First-principles data

Formula & System & Functional & Remark & Result \\
\hline
Cl-terminated Si(111) (initially one Cl per surface Si) with 5.2 Cl atoms per nm² replaced by F & recoil ejection of SiF from the surface, 1.15 nm² cell, 0 K, initial velocity along the outward normal given to the whole SiF unit, which is anchored by 3 Si-Si bonds and whose Si sits 2.06 Å below the top atom & RPBE on r2SCAN geometries & the same calculation in r2SCAN missed its lab check on differences between elements' cohesive energies & energy to remove a neutral SiF fragment to infinity without any relaxation 5.22 eV \\
(-111) surface of monoclinic HfO$_{2}$, originally clean, then Br-substituted (O replaced by 2 Br, 3.1 per nm²) & recoil ejection of HfBr from the surface, HfBr with its bridging ligands kicked collectively along the outward normal, 4 Hf–O + 1 Hf–Br + 1 Br–Hf bonds to the surface, Hf depth 2.50 Å below the top atom, cell area 1.31 nm², 0 K & r2SCAN & not checked against measurements & energy to remove a neutral HfBr fragment to infinity without any relaxation 19.39 eV \\
initially bare Al(111), then modified (added Br: 4.8 per nm²) & recoil ejection of AlBr2 from the surface, kick along the outward normal to the group AlBr2 as a whole, which has 1 Al-Al and 1 Al-Br bonds to the surface and whose Al lies 0.98 Å below the highest atom, 0.83 nm² cell at 0 K & RPBE on r2SCAN geometries & the same calculation in r2SCAN missed its lab check on differences between elements' cohesive energies & energy to remove a neutral AlBr$_{2}$ fragment to infinity without any relaxation 1.85 eV \\